First-principles data

crystal, system, method, remark, 8-site mean of the magnitude of C_Q = eQV_zz/h for O-17 [MHz], smallest absolute ¹⁷O quadrupole coupling constant C_Q among 8 sites [MHz], ¹⁷O C_Q magnitude (max of 8 sites) [MHz], "¹⁷O NQCC (C_Q) magnitude scatter (1σ, N = 8 sites) [MHz]"
underdense amorphous InGaZnO4 of density 5.53 g/cm³, O atom (of those within 4 Å) whose 1s level changes most at an O vacancy holding two H (charge 0), r²SCAN, such values missed their lab check; a learned potential made the glass; some sites aren't minima in HSE06; some sites include a lasting rearrangement of the glass, 4.09, 2.35, 5.72, 1.24